Calculations on an unsupported 8-cation-layer HfO2 (-101) slab cleaved from the monoclinic P21/c phase (NH3 coverage of 3 per 35 Å² on each side) with r²SCAN+rVV10 (remark: not checked against measurements; some molecules are loosely bound and turn easily; sensitive to the arrangement of H; the k-mesh can miss a band edge) yield a bulk-based electron affinity of the surface with the higher vacuum level of 0.12 eV and an electron affinity from the bulk CBM at the surface with the lower vacuum level of -0.40 eV.
Calculations on H2O2 adsorbed on amorphous InGaZnO4 with 6.9 OH per nm² (coverage 0.86 per nm², intact) with RPBE-D3//r²SCAN+rVV10 (remark: not checked against measurements; one small patch, and a learned potential made the glass; the surface is metastable, as it has a lower form) yield an adsorbate binding energy Eb (more negative = stronger binding) of -0.82 eV.
With r²SCAN+rVV10, we obtain for wurtzite-structure AlN containing 16.7 at.% calcium and 16.7 at.% hafnium relative to total cations ((0001) film, -2% biaxial strain, one Al32Ca8Hf8N48 SQS) a mean Born effective charge of N, ⊥ c of -2.70 e and a mean transverse (Born) effective charge Z*T of N for displacement and polarization along c of -2.80 e.
Calculations on the etch step (*O)2Si(OH)2 + HF(g) + HF(g) → (*O)2SiF(OH) + HF(g) + H2O(g) (HF replacing OH, with a second HF as the proton's relay) on α-quartz SiO2(0001) with 9.7 geminal silanols per nm² (1.44 nm² cell) with HSE06-D3(BJ)//r²SCAN+rVV10 (remark: r2SCAN+rVV10 missed its lab check on barriers) yield an Ea from the adsorbed state of 0.77 eV, an energy of the TS referenced to the separated reactants of -0.12 eV, an activation energy of the reverse reaction, measured from the adsorbed products of 1.09 eV and a highest overall barrier between any state and a later state, with the desorption step counted of 1.14 eV.
With CCSD(T)//PBE0-D3(BJ), we obtain for the gas-phase reaction Ru(C6H6)(chd) → Ru(C6H6) + chd (chd: 1,3-cyclohexadiene) (remark: not checked against measurements) a bond dissociation enthalpy at 298 K of 373.7 kJ/mol.
Calculations on the gas-phase dissociation Ni(NMe2)⁻ → Ni + NMe2⁻ with ωB97M-V//ωB97X-D3(BJ) (remark: not checked against measurements; the double hybrid and the other functionals disagree; a ground state's spin is unsure) yield a ΔE of dissociation at 0 K of 2.55 eV.
Calculations on Al on Si's site next to C on Si's site in diamond cubic Si (Fd-3m) (charge -1, C3v symmetry, local vibrational mode: the highest of 2, 2-fold degenerate) with r²SCAN yield a harmonic isotope shift ν(¹³C) − ν(¹²C) for substitution of the defect C atom of -19.9 cm⁻¹.
Calculations on the reaction Si2H6(g) + H* → SiH3* + SiH4(g) (exchange with a surface group; the molecule's Si atom gives one of its own H atoms to the leaving group, and takes the surface's) at a surface Ge atom on H-covered Ge(111) (1.25 nm² cell) with r²SCAN+rVV10 yield a ΔZPE‡ (transition state minus adsorbed state) of -0.03 eV, a zero-point energy correction to the transition-state energy relative to the separated reactants of -0.01 eV, a zero-point energy correction to the adsorption energy before reaction of 0.02 eV and a ΔE_ZPE of the overall reaction, from separated reactants to separated products of 0.00 eV.
Calculations on HfCl4 on clean Si0.5Ge0.5(100)-p(2×2) with buckled dimers (intact molecule, surface coverage 0.82 nm^-2) with RPBE-D3//r²SCAN+rVV10 (remark: the same calculation in r2SCAN+rVV10 missed its lab check; one random arrangement of the alloy) yield an adsorbate binding energy Eb (more negative = stronger binding) of -0.92 eV.
With r²SCAN+rVV10, we obtain for the reaction MoCl5 → MoCl4* + Cl* (opening one of the surface's Si-N bonds) on F/NH-terminated amorphous Si3N4 (4.3 F nm⁻², 4.3 NH nm⁻²) (cell footprint 1.16 nm²) (remark: one patch of a glass that a learned potential made; the slab has a lower form) a Bader partial charge on the reacting Si atom in the transition-state structure of 3.08 e, a Bader partial charge on the reacting N atom in the transition-state structure of -1.64 e, a Bader partial charge on the reacting Mo atom in the transition-state structure of 2.14 e and a Bader partial charge on the reacting Cl atom in the transition-state structure of -0.71 e.
Calculations on the reaction Pt(MeCp)(CH3)3* → Pt(CH3)3* + (MeCp)* on Pt(111) with RPBE//rev-vdW-DF2 (remark: this method puts whole depositions too far uphill) yield a ΔE_rxn (species adsorbed separately) of -1.66 eV.
With r²SCAN+rVV10//rev-vdW-DF2, we obtain for SiH3I adsorbed on Ru/Si-terminated CsCl-type RuSi(110) (remark: the same calculation in rev-vdW-DF2 missed its lab check on binding energies; a pose with a barely broken bond is lower; some starts fell apart, so it may be short-lived) an adsorption free energy in the harmonic approximation at 200 °C and 10 Pa of -0.74 eV, an adsorption free energy in the harmonic approximation at 300 °C and 10 Pa of -0.48 eV and an adsorption free energy in the harmonic approximation at 400 °C and 10 Pa of -0.23 eV.
Calculations on TiO2:Zn (anatase, 1 Zn_Ti and 1 Zn_int in 8 formula units) (lowest-energy config. found, stress σ = 0, s.g. P1) with r²SCAN+rVV10 (remark: not checked against measurements) yield an average length of the bonds to titanium of 1.946 Å, a shortest Ti–X bond (X = any bonded atom) of 1.784 Å, an effective coordination number (ECoN) of Ti of 5.7, a largest deviation of Ti from its ideal lattice site of 0.21 Å, an average length of the bonds to zinc of 2.033 Å and a shortest Zn–X bond (X = any bonded atom) of 1.982 Å.
With scalar-relativistic r²SCAN, we obtain for an isolated neutral Tc–Cd atom pair (most stable electronic state found within the spin-unrestricted approach) a total spin squared ⟨S²⟩ at an interatomic distance of 0.8 Å of 3.76, a total spin squared ⟨S²⟩ at an interatomic distance of 0.9 Å of 3.76, a total spin squared ⟨S²⟩ at an interatomic distance of 1 Å of 3.76, a total spin squared ⟨S²⟩ at an interatomic distance of 1.1 Å of 3.76, a total spin squared ⟨S²⟩ at an interatomic distance of 1.2 Å of 3.76 and a total spin squared ⟨S²⟩ at an interatomic distance of 1.3 Å of 3.75.
Calculations on a Ga atom (with a share of the trapped electrons; neighbours O at 1.92, 1.92 and 1.97 Å; nearest metal Zn at 2.57 Å; 1.65 Å from the defect) at an O vacancy (charge 0; the missing O was bonded to 1 Ga and 3 Zn; nearest metals Zn at 1.5 Å, Ga at 1.7 Å, Zn at 2.0 Å, Zn at 3.1 Å and Zn at 3.2 Å) in amorphous Ga-Zn oxide (Ga:Zn = 1:2) with r²SCAN (remark: such values missed their lab check; a learned potential made the glass) yield a ⁷¹Ga NMR quadrupolar coupling parameter C_Q of -21.7 MHz and an EFG asymmetry parameter η of 0.30.
Calculations on adsorbed N(CH3)2 on Si-terminated TaSi2(10-12) with rev-vdW-DF2 yield a minimum adsorbate–surface N–Si distance of 1.84 Å, a minimum adsorbate–surface N–Ta distance of 2.35 Å, a r(C–H) within the adsorbate of 1.10 Å and a longest C-N bond length in the adsorbate of 1.49 Å.
With r²SCAN with HSE06 band edges + a polaron self-interaction correction, we obtain for Zn_Al in YAG (Y3Al5O12) (Ia-3d) (at the 24d position, 4 × O at ⟨d⟩ = 1.77 Å) (remark: may be too deep; the host's gap may be too narrow; the carriers probably lie mostly on the host's atoms; this method missed its lab check) a (0/-1) level relative to the valence band maximum of 1.48 eV and a (0/-1) level's depth below the conduction band minimum of 4.78 eV.
With ωB97M-V/SMD//B3LYP-D4 with 12 explicit outer waters, we obtain for [Mn(NH3)2(H2O)4]²⁺ dissolved in water (total spin 5/2 in an octahedral environment) a Σq_IAO(outer H2O) of 0.43 e.
With r²SCAN+rVV10, we obtain for an unsupported 8-cation-layer ZrO2 (011) slab cleaved from the monoclinic P21/c phase (NH3 coverage of 3 per 38 Å² on each side) (remark: not checked against measurements) an average M–OH bond length for surface OH coordinated to 2 cations of 2.21 Å and a mean Bader charge of surface μ_2-OH of -0.71 e.
Calculations on the gas-phase reaction BMe2(OSiMe3) → BMe2 + OSiMe3 with a collision-limit estimate on ωB97M(2)//PBE0-D3(BJ) (remark: not checked against measurements) yield a log10 of an upper bound on the high-pressure rate constant in s⁻¹ at 200 °C of -49.6, a log10 of an upper bound on the high-pressure rate constant in s⁻¹ at 300 °C of -37.5 and a log10 of an upper bound on the high-pressure rate constant in s⁻¹ at 400 °C of -28.9.
With r²SCAN+rVV10, we obtain for a top Ni atom (originally bonded to 5 O) carrying 2 Cl and 1 NMe3 (the surface has 2 H on its O atoms) on bare (100) facet of NiO (simulation cell with a 1.38 nm² cross-section parallel to the surface) a q_Bader(Ni) of 1.14 e, a combined Bader charge of the ligands of -1.20 e, a displacement of the Ni atom away from the surface of 1.42 Å, a d_min(Ni–surface) of 2.05 Å and a no. of Ni-surface bonds left of 2.
With r²SCAN-D4//ωB97X-D3(BJ), we obtain for the gas-phase dissociation TeO2(OH) → TeO2 + OH (remark: not checked against measurements) a dissociation energy at 0 K of 1.61 eV.
Calculations on an In atom (neighbours O at 2.04, 2.05 and 2.11 Å; nearest metal Ga at 3.02 Å; 1.97 Å from the defect) at an O vacancy holding one H (charge 0; as H on metal; the missing O was bonded to 3 Ga; nearest metals Ga at 1.8 Å, In at 2.0 Å, Ga at 2.7 Å, Ga at 3.3 Å and Ga at 3.4 Å) in amorphous In-Ga oxide (In:Ga = 1:1) with LAK on r²SCAN geometries (remark: not checked against measurements; a learned potential made the glass; the isotropic part lacks core polarization; this form is never the stable one in HSE06) yield a ¹¹⁵In hyperfine tensor average (Axx + Ayy + Azz)/3 of 734 MHz, a ¹¹⁵In hyperfine interaction along the principal axis of weakest coupling of 657 MHz, a ¹¹⁵In hyperfine coupling tensor principal component (intermediate in magnitude) of 667 MHz and a largest-magnitude eigenvalue of the In-115 hyperfine matrix of 880 MHz.
Calculations on Cl_ad on the Si-terminated (112) facet of tetragonal MoSi2 with detailed balance with unit sticking on r²SCAN+rVV10//rev-vdW-DF2 (remark: the same calculation in rev-vdW-DF2 missed its lab check on binding energies) yield a log10 of the desorption rate constant in s⁻¹ at 200 °C of -26.7, a log10 of the desorption rate constant in s⁻¹ at 300 °C of -19.6 and a log10 of the desorption rate constant in s⁻¹ at 400 °C of -14.6.
With CCSD(T)//ωB97X-D3(BJ), we obtain for the gas-phase dissociative electron attachment e⁻ + InCl2(NMe2) → InCl2⁻ + NMe2 (remark: not checked against measurements) a thermochemical threshold at 0 K of -0.87 eV.
Calculations on the aqueous-phase peroxyacetic acid oxidation of the Ge-H bond in a Ge(SiH3)3-H cluster representing SiGe (oxidation by a one-step mechanism, 1 mol dm⁻³ etchant, 3 explicit water molecules added) with LC-ωPBE-D3(BJ)/SMD//B3LYP-D4 (remark: this method missed its lab check; the change with temperature is unreliable; B3LYP-D4 and ωB97M-V disagree, so the saddle may be misplaced; ωB97M-V's barriers for Ge and SiGe are far above those from measured etch rates) yield a log10(k_Eyring/s⁻¹) per bond at 80 °C with 1 mol/L etchant of -10.0.
With harmonic transition-state theory on r²SCAN+rVV10//rev-vdW-DF2, we obtain for the surface reaction Al(CH3CH(CH2)CH3)F(ads) → AlF(ads) + CH3CH(CH2)CH3(ads) on aluminum-terminated Al3Ti(110) (remark: the same calculation in rev-vdW-DF2 missed its lab check on barriers) a log10 of the forward rate constant in s⁻¹ at 200 °C of 6.2, a log10 of the forward rate constant in s⁻¹ at 300 °C of 7.6, a log10 of the forward rate constant in s⁻¹ at 400 °C of 8.6 and a common logarithm of the rate constant of the back reaction in s⁻¹ per site, at 300 °C and unit coverages of 13.1.
Calculations on N(CH3)2 adsorbed on Si-terminated Mo5Si3(110) with r²SCAN+rVV10//rev-vdW-DF2 (remark: the same calculation in rev-vdW-DF2 missed its lab check) yield a formation energy relative to CH4(g), NH3(g) and H2(g) of 0.76 eV.
Calculations on HI* → H* + I* on I-precovered Ru(0001) (5.9 I atoms/nm²) (1.02 nm² of surface per periodic cell) with r²SCAN+rVV10//rev-vdW-DF2 (remark: the same calculation in rev-vdW-DF2 missed its lab check on clean surfaces' barriers; any barrier to entering the layer is left out; the saddle is mainly another motion than the bond's breaking) yield an apparent activation energy relative to the gas-phase reactant of -0.70 eV.
Calculations on a Zn atom (bonded to 3 O at 1.87 to 1.91 Å) in a-InZnO (In:Zn = 1:3) (sample 3, generated by quenching, no defect introduced) with HSE06 on r²SCAN geometries (remark: such values missed their lab check; a learned potential made the glass) yield an electric quadrupole interaction constant C_Q(⁶⁷Zn) of 51.6 MHz.
With r²SCAN-D4/SMD//B3LYP-D4, we obtain for the oxidation of the Si–H bond in the SiGe cluster model Si(GeH3)(OH)2–H by H2O2 in aqueous solution (3 additional explicit water molecules, 1 M etchant, stepwise oxidation) (remark: this method missed its lab check) a Gibbs free energy of association of the separated reactants into the reactant complex at 25 °C of 14.7 kJ/mol, a ΔG of the adduct intermediate with respect to the separate reactants at 25 °C of 62.1 kJ/mol, a second transition-state free energy at 25 °C for oxygen–hydrogen bond formation with hydrogen transfer and cleavage of the Si–H and O–O bonds, referenced to infinitely separated reactants of 62.7 kJ/mol and a Gibbs free energy of the product complex relative to the separated reactants at 25 °C of -441.1 kJ/mol.
Calculations on the reaction CH3S* + H* → MeSH at a full inhibitor layer of methanethiol (bound by MeSH + OH* → CH3S* + H2O; 4.5 per nm²) on amorphous Al2O3 with 7.2 OH/nm² (cell footprint 1.11 nm²) with transition-state theory on ωB97M-V//r²SCAN+rVV10 (remark: r2SCAN+rVV10 missed its lab check on layers' densities and losses; one patch of a glass that a learned potential made; the slab has a lower form; with estimated vibrations) yield an Arrhenius activation energy for product desorption into the gas phase at 250 °C of 0.98 eV and a lg(k_des/s⁻¹) for gaseous product desorption, T = 250 °C of 7.5.